We ran DFT (PBEsol) on InGa6P7 (space group R3m) (+2% biaxial strain in the (0001) plane) and found that its V/N is 21.5 Å^3/atom. When rhombohedral Sn2Pb2SeTe3 (space group R3m, No. 160) ((0001) plane strained biaxially by +1%, remaining dimensions unchanged) is calculated with hybrid DFT (HSE06) (remark: without LO-TO splitting), the ω_max(Γ) is 139 cm-1. We ran hybrid DFT (HSE06) on monoclinic ZnLi2SiS2Te2 (space group C2, No. 5) and found that its mass density is 3.777 g/cc, its mean nearest-neighbour distance is 2.338 Å, its cell parameter a is 13.03 Å, its b-axis length is 5.682 Å, its cell parameter along the c axis is 5.509 Å and its conventional-cell β is 113.1 °. We ran DFT (r2SCAN) on orthorhombic Ca2Sr2RbCs3As4 (space group Fmm2, No. 42) and found that its low-frequency dielectric constant is 12.6. We ran r2SCAN+D3(BJ) on monoclinic TeSe2 (space group C2/m, No. 12) (-1% [001] uniaxial strain) and found that its E_strained − E_unstrained is 0.327 meV/atom and its applied uniaxial stress (σ > 0 for tension) is -0.364 GPa. When YMgRh2Ge2 (space group P-3m1) is calculated with hybrid DFT (HSE06), the E_f is -0.94 eV/atom. When monoclinic Al4AgMg (space group C2/m, No. 12) ((001) in-plane biaxial strain of +2.4%) is calculated with hybrid DFT (HSE06) (remark: without LO-TO splitting), the ω_max(Γ) is 315 cm-1. We ran DFT (r2SCAN) on tetragonal ZnSr3O4 (space group I-42m, No. 121) and found that its orientationally averaged effective hole mass (harmonic average) is 3.772 m0. When tetragonal AgRh2Ge (space group P4/mmm, No. 123) is calculated with r2SCAN+rVV10, the E_f is -0.09 eV/atom. When tetragonal Ti4CN (space group I-4m2, No. 119) is calculated with DFT (r2SCAN), the cell parameter a is 4.180 Å, the cell parameter along the c axis is 8.900 Å, the mass density is 4.646 g/cc and the mean nearest-neighbour distance is 2.073 Å. When MgCdSn2P4 (space group I-4) is calculated with DFT (r2SCAN), the electron effective mass is 0.12 m0. When rhombohedral Cu2AgSr (space group R-3m, No. 166) is calculated with DFT (r2SCAN), the E_f is -0.05 eV/atom. When orthorhombic CaO2 (space group Pna2_1, No. 33) ((001) in-plane biaxial strain of -3%) is calculated with DFT (r2SCAN), the V/N is 12.0 Å^3/atom. We ran hybrid DFT (HSE06) on monoclinic SnNi10Ge (space group C2/m, No. 12) (remark: doubtful: it relaxed to a cell whose proportions differ from the given one's by over 8%) and found that its E_f is -0.20 eV/atom. We ran DFT (r2SCAN) on Mo3B2 (space group P4/mbm) and found that its ρ_ph(300 K) in the ab plane is 19.15 μΩ-cm, its ρ_ph(300 K) along c is 28.14 μΩ-cm, its dimensionless electron–phonon coupling λ_el-ph is 0.673 and its average distance an electron travels between collisions at 300 K is 4.563 nm. When Sc3Y2N5 (space group Immm) is calculated with DFT (r2SCAN) (remark: without LO-TO splitting), the ω_max(Γ) is 628 cm-1.